First-principles data

Task: estimate the r2SCAN meta-GGA result for CaMg₂(PO₄)₂ (P3̄).
Answer: V/N 13.4 Å3/atom

Task: estimate the r2SCAN meta-GGA result for Pr₂PtO₄ (Cmce).
Answer: E_form -2.71 eV atom⁻¹